Simulation summary

antiperovskite Na3SeH by HSE06 -> modulus of rigidity (Hill average) 22.28 GPa, Young's modulus (Voigt–Reuss–Hill average) 53.23 GPa, elastic stiffness constant C11 60.89 GPa, elastic stiffness constant C12 13.15 GPa, elastic stiffness constant C44 21.27 GPa, ν_VRH 0.195
In6AlP6As (P1, no. 1), silicon at the phosphorus position (site 4 of 6), 1 of 12 replaced by r2SCAN+rVV10 -> energy of substitution 2.2 eV
CaZnAsCl (R-3m), sheet, 1 layer by HSEsol -> calculated minimum direct band gap 1.744 eV, hole effective mass m_h* harmonically averaged over directions 0.219 mₑ
LiZrPtGa (F-43m, no. 216), neutral zirconium vacancy defect, 32-atom cell, chemical potentials of the pure elements by OFR2 (remark: doubtful: the cell isn't fully relaxed) -> energy of formation 1.8 eV
FeRh2Ge, slab cut parallel to the (100) plane, roughly 8 angstroms thick, using the ordered phase's crystallographic axes, outermost iron atoms replaced by manganese by PBEsol -> work function Φ 4.6 eV
SrNiCu2 (R3m, no. 160), neutral copper vacancy defect (site 1 of 2), 32-atom cell, chemical potentials of the pure elements by r2SCAN+rVV10 -> energy of formation 1.5 eV
Cd5S2Se3(100) surface (Imm2, no. 44), 6.3 Å thin film by r2SCAN -> ionisation energy 6.0 eV
TiNiAl2, slab cut parallel to the (001) plane, roughly 12 angstroms thick, using the ordered phase's crystallographic axes, outermost aluminum atoms replaced by silver by HSE06 -> work function Φ 4.1 eV
CaPd3Bi (Imma, no. 74), neutral palladium-on-bismuth antisite, 30-site supercell by r2SCAN -> mean density of states in a window of roughly ±0.4 eV centred on E_F 0.470 states/eV per atom
MgCdZn2Te4(11-20) surface (P3m1, no. 156), 8.8 Å thin film by vdW-DF2 -> ionisation energy 5.8 eV
CaPdCuGa2(100) surface (I-4m2, no. 119), 4.2 Å thin film by PBEsol -> surface energy σ 1.1 J m-2
Li2BrI (I-42d) by r2SCAN-L (remark: doubtful: it includes the strain energy of another functional's geometry) -> formation energy from the elements -1.6 eV atom⁻¹
TiIrSi (Pnma, no. 62), scandium at the titanium position, 1 of 8 replaced by r2SCAN -> mean density of states in a window of roughly ±0.4 eV centred on E_F 0.572 states/eV per atom
CaMgLaAg (P4mm, no. 99) by PBEsol (remark: without LO-TO splitting) -> ω_max(Γ) 197 cm^-1
MgScS2(11-20) surface (R-3m, no. 166), 9.0 Å thin film by PBEsol -> calculated bandgap 0.0 eV
SrCa2Zn9 (C2/m, no. 12), sodium at the calcium position, 1 of 6 replaced by r2SCAN -> unit-cell parameter a 9.534 Å, lattice parameter b 5.496 Å, cell parameter along the c axis 9.159 Å, average nearest-neighbor distance at the 16-coordinate dopant site 3.258 Å, per-atom volume change ΔV/V_0 -0.562 %
ZnAl2O4 spinel (Fd-3m), Zr substituting for Zn, 1 in 8 by AM05 (remark: doubtful: the moment doesn't fit the electron count, so bands are partly filled on this k-mesh) -> cell spin magnetic moment 1.48 Bohr magnetons, highest spin magnetic moment among all atomic sites 1.032 Bohr magnetons
Mg2Sc6N (Fm-3m, no. 225), neutral magnesium-on-scandium antisite, 36-site supercell by HSE06 -> mean density of states in a window of roughly ±0.4 eV centred on E_F 0.641 states/eV per atom
Cs5AuAs2 (R-3m) by HSE12 -> calculated largest energy gap near the Fermi level 1.521 eV, calculated E_gap (HOMO-LUMO) 1.521 eV
BaSrAg2Zn2(11-20) surface (P-3m1, no. 164), 4.6 Å thin film by PBEsol -> work function Φ 3.2 eV
Co3Zn2Ge2, slab cut parallel to the (0001) plane, ~13 Å thick, indexed on the ordered crystal's axes by HSE06 -> calculated bandgap 0.0 eV
YScPd (P31m, no. 157), neutral scandium vacancy defect, 27-atom cell, chemical potentials of the pure elements by r2SCAN -> energy of formation 1.7 eV
RhPt5 (P4/mmm), Cu substituting for Pt (site 3 of 3), 1 in 45 by rev-vdW-DF2 -> mean density of states in a window of roughly ±0.4 eV centred on E_F 1.473 states/eV per atom
Cs2FeF4 (I4/mmm, no. 139) by PBE0 -> calculated bandgap 4.4 eV
SrGeN2 (P2_1/c, no. 14), neutral lithium interstitial defect, 32-site supercell by mBJ -> cell spin magnetic moment 1 Bohr magnetons, highest spin magnetic moment among all atomic sites 0.248 Bohr magnetons
Pt2NiAg(11-20) surface (R-3m, no. 166), 8.2 Å thin film by EAM (force field) -> surface energy σ 2.1 J m-2
Mn3Cr5Fe3Si5 (R3m, no. 160) by LDA (remark: doubtful) -> mean density of states in a window of roughly ±0.4 eV centred on E_F 1.064 states/eV per atom, spin polarization near the Fermi level 34.62 %, highest spin magnetic moment among all atomic sites 2.098 Bohr magnetons
KFeAgF6(100) surface (C2, no. 5), 5.9 Å thin film by HSE06 -> total magnetic moment per atom 0.4 μB/atom
Zr4CoPd(101) surface (P4/mcc, no. 124), 4.1 Å thin film by r2SCAN+rVV10 -> mean density of states in a window of roughly ±0.2 eV centred on E_F 1.121 states/eV per atom
La2Zn2SiGe (C222_1, no. 20) by MACE-MPA-0 (machine-learned potential) -> volume per atom 23 Å³ per atom
AgAlSTe (I2_12_12_1, no. 24), iodine at the tellurium position, 1 of 8 replaced by HSE06 (remark: doubtful: it includes the strain energy of another functional's geometry) -> energy of substitution 1.6 eV
TeSe2 (C2, no. 5), aluminum at the tellurium position, 1 of 8 replaced by r2SCAN+D3(BJ) -> unit-cell parameter a 7.416 Å, lattice parameter b 4.223 Å, cell parameter along the c axis 5.328 Å, average nearest-neighbor distance at the 2-coordinate dopant site 2.461 Å, per-atom volume change ΔV/V_0 -4.273 %